MGGAC gives cubic perovskite CsYbCl3 (Pm-3m, cubic) (remark: 4f levels left out) a theoretical band gap of 6.93 eV. r²SCAN gives Ga2BNP2 (Cm) a hole mass (harmonic mean over directions) of 0.290 m_e.